First-principles data

1. orthorhombic Hf0.5Zr0.5O2 MIM structure with W(001) electrodes, W atom (bonded to 1 O at 2.09 Å, 6 W at 2.50 to 3.14 Å and 1 La at 3.41 Å; bonded to the added La; in the electrode's outer plane that the polarization points towards) at La on Hf's site (2.4 Å into the orthorhombic Hf0.5Zr0.5O2 from the electrode's outer plane that the polarization points towards) in a stack: PBEsol ΔSCF on r2SCAN geometries (remark: atoms' shifts narrowly missed their lab check; one small model of the interface) defect-induced shift in the W 4f binding energy of the same atom -0.18 eV, initial-state contribution to the W 4f core-level shift relative to the same atom without the defect -0.17 eV, final-state contribution to the W 4f core-level shift relative to the same atom without the defect -0.01 eV